DFT results

Task: estimate the GGA-PBEsol result for the (110) surface of thortveitite-type In2Ge2O7 (C2/m) (15.7 Å film).
Answer: ionization potential 7.41 eV

Task: estimate the PBE0@PBE result for a 2D sheet of WMoTe4 (Cm) (3-layer) (remark: doubtful).
Answer: ionization potential 5.17 eV

Q: What does PBE0@PBE give for the (11-20) surface of YAlN2 (P3m1) (5.2 Å film)?
A: The ionization potential is 4.91 eV.

Q: What does r²SCAN give for a 2D sheet of MoW2Se3Te3 (remark: doubtful)?
A: The ionization potential is 5.58 eV.